First-principles data

formula & space group & system & expt. & theory & remark & calculated band gap [eV] \\
\hline
orthorhombic silicon carbide (SiC) & Imm2 & under biaxial strain of -1.6% in the (100) plane & unstrained SiC (2H, P63mc): band gap = 3.3 eV & mTASK & - & 1.15 \\
YHBrI & P63mc & +2% uniaxial strain along [0001] & - & HSE06+D3 & - & 4.10 \\
orthorhombic Ge$_3$Y & Cmcm & - & - & HISS & - & 0.00 \\
PbS2 & Pa-3 & - & - & OFR2 & - & 0.85 \\
InGaAl2P3Sb & Cm & - & - & DFT (LDA) & - & 0.76 \\
monoclinic GeRu$_5$ & P2/m & uniaxial strain ε = +2% along [010] & - & DFT-r2SCAN & - & 0.00 \\
tetragonal Mo$_2$Nb$_3$Ru & P4/mmm & in the V$_3$Mo$_2$Ru lattice & - & DFT-HSE06 & - & 0.00 \\
titanium dioxide-B & - & +1% [010] uniaxial strain, lateral dimensions fixed & unstrained TiO2 (bronze, TiO2(B), C2/m): band gap = 3.15 eV & GFN1-xTB (tight binding) & - & 2.08 \\
trigonal B$_3$GaP$_4$ & P3m1 & - & - & DFT-HSE06 & doubtful & 0.39 \\
rock-salt KBr & Fm-3m & - & band gap = 7.4 eV & DFT-HSE06 & - & 5.61 \\
monoclinic Cd$_4$Hg$_2$S$_3$SeTe$_2$ & Cm & - & - & HISS & - & 0.98 \\
Ta2O5 & C2/m & at 9 GPa & Ta2O5 (phase not stated) at ambient pressure: band gap = 3.9 eV & DFT-HSE06 & - & 3.66 \\